r2SCAN+rVV10 run on β-Si3N4(10-10) with surface group densities of 4.5 nm⁻² for NH2 and 4.5 nm⁻² for NH, etch step (*N)2Si(OH)2 + H2O(g) → (*N)Si(OH)3 + *NH (H2O breaking the Si-N back bond; once the site has reacted with 1 H2O), supercell cross-section 1.32 nm² (remark: charges from the smooth valence density) finished: transition-state Bader charge q of the reacting nitrogen atom = -2.15 e, transition-state Bader charge q of the reacting silicon atom = 3.12 e, transition-state Bader charge q of the reacting oxygen atom = -1.36 e, transition-state Bader charge q of the reacting hydrogen atom = 0.53 e
r2SCAN+rVV10 run on hydrogen-covered AlN(000-1), reaction Zn(C2H5)2(g) + H* → ZnC2H5* + C2H6(g) (exchange with a surface group; the molecule's C atom bonds to the surface group's H atom, and the rest of the molecule stays on the surface) at a surface N atom, θ(H) = 3/4 of atop sites, 1.00 nm² surface cell (remark: charges from the smooth valence density) finished: transition-state Bader charge of the reacting nitrogen atom = -2.21 e, transition-state Bader charge of the reacting hydrogen atom = 0.33 e, transition-state Bader charge of the reacting zinc atom = 0.90 e, transition-state Bader charge of the reacting carbon atom = -0.29 e